DFT results

With HSE06 ΔSCF on r²SCAN+rVV10 geometries, we obtain for an I atom (bonded to Ti of the surface) of reacted SiH2I2 (split into H2ISi (on O) and I (on Ti)) on hydroxylated anatase TiO2(001), with 4.7 terminal OH per nm² (coverage 0.78 per nm²) (remark: not checked against measurements; the real surface's full reconstruction is left out; other products may be lower) an I 3d5/2 BE shift (reference: I attached to Si in SiH2I2 vapor) of -2.44 eV.

With HSE06 ΔSCF on r²SCAN+rVV10 geometries, we obtain for an I atom (in HISi; bonded to Si) of reacted SiH2I2 (split into H3IO2Si (with H2O2 from the slab, with no bond to the surface), H (on Ge) and I (on Ge)) on Ge(100)-(2×1), with one OH and one H on each dimer, and every OH on the same side of the row (coverage 0.78 per nm²) (remark: not checked against measurements; other products may be lower) an I 3d5/2 BE shift (reference: I attached to Si in SiH2I2 vapor) of -1.74 eV.